We ran PET-OMAD-S (machine-learned potential) on cubic RbHgBr$_3$ (Pm$\bar{3}$m, #221) and found that its lowest optical phonon at the zone centre (negative if imaginary) is 19.21 cm⁻¹.
We ran DFT (PBEsol) on In2O3 (C2/m) and found that its hole mass (harmonic mean over directions) is 1.178 m_e.
When tetragonal NbPSe (P4/nmm, #129) is calculated with DFT-LDA, the density of states within about 0.2 eV of the Fermi level is 0.545 states/eV per atom.
When monoclinic BaSn$_2$O$_3$ (C2/c, #15) (at 2 GPa) is calculated with evGW0@PBEsol, the calculated smallest direct gap is 2.532 eV and the median energy of the optical transitions is 5.938 eV.
We ran HSE06 hybrid DFT on tetragonal Ba$_2$AgSbO$_6$ (I4/m, #87) (+1.2% uniaxial strain along [001]) and found that its mean electron mass is 4.58 m_e.
When rhombohedral PbZnTe$_2$ (R3m, #160) (-1% biaxial strain in the (0001) plane) is calculated with r2SCAN+D3(BJ), the hole mass (harmonic mean over directions) is 0.394 m_e, the energy relative to the unstrained cell is 1.545 meV/atom and the mean in-plane stress, positive in tension is -0.709 GPa.
We ran r2SCANh on rhombohedral ErAlB$_2$O$_6$ (R$\bar{3}$, #148) and found that its net moment is 0.30 μB/atom.
When monoclinic Ga$_5$Sn$_2$ (C2/m, #12) is calculated with DFT (PBEsol), the volume is 20.5 Å³/atom.